Computed values

According to HSE06+D3, BiCuOS in P4/nmm has a magnetization M of 0.00 μB/atom.

According to r²SCAN, LiBSe2 in I-42d has a magnetization M of 0.00 μB/atom.

According to r²SCAN, MnNiSi in Pnma has a magnetization M of 1.02 μB/atom. In experiments on it, the saturation moment per atom is 0.773 μB (300 K, at 20 kOe).

At the GGA-PBE level, Rb2CrMoF6 in Fm-3m shows a magnetization M of 0.80 μB/atom.